First-principles data

* orthorhombic MnNi₂Pt₃(113) surface (Pmmm, No. 47): r²SCAN O adsorption energy (r2SCAN) 0.15 eV
* orthorhombic Pd₅Au₄In(010) surface (Cmmm, No. 65), slab: large: r²SCAN O adsorption energy (r2SCAN) 2.68 eV, OOH adsorption energy (r2SCAN) 4.31 eV, r2SCAN adsorption energy of O relative to that of OOH -1.63 eV
* hexagonal Mn₂Os₃Si(0001) surface (P6̄2m, No. 189): r²SCAN O adsorption energy (r2SCAN) -1.00 eV, N adsorption energy (r2SCAN) -1.34 eV, E_ads(N) − E_ads(O) (r2SCAN) -0.34 eV
* TiCuAg2 (P4/nmm), (001) surface, slab: large: r²SCAN O adsorption energy (r2SCAN) 1.41 eV
* hexagonal Ru₈B₃ (P6₃/mmc, No. 194), slab: large: r²SCAN O adsorption energy (r2SCAN) -0.60 eV
* orthorhombic Fe₇Co₁₁(010) surface (Cmmm, No. 65): r²SCAN O adsorption energy (r2SCAN) -0.44 eV
* tetragonal PdAg₂(001) surface (I4/mmm, No. 139), slab: large: r²SCAN O adsorption energy (r2SCAN) 1.95 eV, OH adsorption energy (r2SCAN) 0.31 eV, r2SCAN adsorption energy of O relative to that of OH 1.64 eV
* orthorhombic Er₂Pt₉Ga₃(110) surface (Cmcm, No. 63): r²SCAN O adsorption energy (r2SCAN) 0.15 eV, CO adsorption energy (r2SCAN) -1.73 eV, r2SCAN adsorption energy of O relative to that of CO 1.88 eV
* Fe4Ir3Al (Pmmm), (001) surface, slab: large: r²SCAN O adsorption energy (r2SCAN) -0.21 eV
* FeCo3 (Fm-3m), (110) surface: r²SCAN O adsorption energy (r2SCAN) -0.57 eV
* Fe3RhPtGa (Imm2), (010) surface, slab: large: r²SCAN O adsorption energy (r2SCAN) 0.52 eV
* orthorhombic Ru₂IrPt₂Au₂(001) surface (Pnma, No. 62): r²SCAN O adsorption energy (r2SCAN) -0.43 eV, F adsorption energy (r2SCAN) -0.73 eV, E_ads(O) − E_ads(F) (r2SCAN) 0.30 eV
* Mo2C (Pbcn), (111) surface: r²SCAN O adsorption energy (r2SCAN) -1.90 eV, C adsorption energy (r2SCAN) 0.73 eV, E_ads(C) − E_ads(O) (r2SCAN) 2.63 eV
* rhombohedral FeNi₄Pt₄Au₂(0001) surface (R3̄m, No. 166), slab: large: r²SCAN O adsorption energy (r2SCAN) 2.90 eV, OOH adsorption energy (r2SCAN) 4.53 eV, r2SCAN adsorption energy of O relative to that of OOH -1.63 eV
* CuAu-type NiPt(101) surface, slab: large: r²SCAN O adsorption energy (r2SCAN) 0.62 eV
* hexagonal Tc₃C (P6̄m2, No. 187), slab: large: r²SCAN (remark: −1.41 eV on another face) O adsorption energy (r2SCAN) -1.79 eV